{"compound": "α-cristobalite SiO2(101) with 4.9 single silanols per nm²", "system": "C atom (in C9H22N3, which has no bond to the surface; bonded to 3 N) of reacted N,N'-diisopropyl-N'',N''-dimethylguanidine (turned into C9H22N3 (with H from the slab, with no bond to the surface)), coverage 0.61 per nm²", "method": "r2SCAN ΔSCF on r2SCAN+rVV10 geometries", "remark": "its lab check passed, but had no case like this; other products may be lower", "C 1s binding energy (referenced to the vacuum level of the adsorbate-free surface, calibrated to one measured line) [eV]": 294.12}